DD-PBE0 on HSE06 geometries predicts that the Tc_{Al} defect in aluminum nitride (charge +1, spin 1/2, about Cs symmetry, nucleus: Al with 4 N at 1.87 to 1.91 Å, 3.16 Å from the atom with the most spin, mean of 2 alike) (remark: the isotropic part lacks core polarization) has an isotropic ²⁷Al hyperfine coupling a of 15.7 MHz and an axial ²⁷Al hyperfine coupling b (A∥ = a + 2b) of 1.73 MHz.

r²SCAN gives the Bi_{Ge}–H_{i} complex in germanium (at the measured lattice, charge 0, C3v symmetry, local vibrational mode: the highest of 2, mainly a stretch of Ge-H) (remark: the cell may be too small) a share of the mode's kinetic energy (on the defect's H) of 0.99 and an angle of the motion from a ⟨111⟩ direction (for the defect's H) of 0 degrees.

harmonic transition-state theory on r2SCAN+rVV10//rev-vdW-DF2 predicts that the reaction Ti(N(CH3)2)3(Cp)* → Ti(CH3NCH2)(N(CH3)2)2(Cp)* + H* on Si-terminated C54-TiSi2(111) precovered with 17.6 Ti per nm² (1.82 nm² cell) (remark: the same calculation in rev-vdW-DF2 missed its lab check on clean surfaces' barriers; the program warned about an electronic state; may be too fast, as any rise to the separated fragments isn't counted) has a log10 of the reaction probability per collision from the gas (300 °C) of 0.0.

PW6B95-D3(BJ)//ωB97X-D3(BJ) gives the Hf(CH3O)4···OH pre-reaction complex for gas-phase abstraction leading to Hf(CH3O)3(HCHO) + H2O (spin multiplicity 2) (remark: not checked against measurements) an enthalpy at 298 K relative to the separated reactants of -93.4 kJ/mol.

r2SCAN+rVV10 predicts that a C atom (in C8H24N4Ta; bonded to 3 H and N; one of 8 alike) of the adsorbed product of the step O-H* + Ta(NMe2)5 → O-Ta(NMe2)4* + HNMe2 on hydroxylated wurtzite ZnO(10-10), with 3.0 terminal OH, 3.0 bridging OH and 3.0 H2O per nm² (coverage 0.75 per nm²) (remark: the product may have lower forms) has a shortest bond length C-H of 1.09 Å, a longest bond length C-H of 1.10 Å, a bond length C-N of 1.45 Å and a height above the adsorbate-free surface's top heavy atom of 1.8 Å.

HSE predicts that Sn on Hf's site next to Y on Hf's site in monoclinic HfO2 (P21/c) (charge 0, spin 1/2, about C1 symmetry, nucleus: O with 3 Hf at 2.16 to 2.20 Å and 1 O at 2.23 Å, with the most spin) has a net p spin on the atom (in its PAW sphere) of 0.505 electrons.

PBE0-D3(BJ)//ωB97X-D3(BJ) gives gaseous P(NH2)(NHtBu)2 (name: aminobis(tert-butylamino)phosphine) (remark: not checked against measurements) a vertical ionization energy of 7.63 eV and an adiabatic ionization energy of 6.59 eV.

HSE predicts that the N_{i} defect in cassiterite (tin dioxide) (in the lowest-lying minimum on its diffusion path) (remark: not checked against measurements) has a relaxation volume (charge +3, Fermi level at the valence band top) of 11.2 Å³ and a relaxation volume (charge +3, Fermi level at the conduction band bottom) of 37.7 Å³.